When CuAl2-type AgIn₂ (at a pressure of 4 GPa) is calculated with PBE, the average DOS within approximately ±0.2 eV of the Fermi level is 0.391 states/eV per atom.
We ran PBEsol on VAlB [Cmcm] and found that its average DOS within approximately ±0.2 eV of the Fermi level is 0.620 states/eV per atom, its isotropic shear modulus μ (Hill approximation) is 141.0 GPa, its E_VRH is 336.2 GPa, its isotropic Poisson ratio (VRH) is 0.192, its speed of sound (longitudinal, polycrystalline) is 9.008 km/s and its S-wave velocity of the polycrystalline material is 5.561 km/s.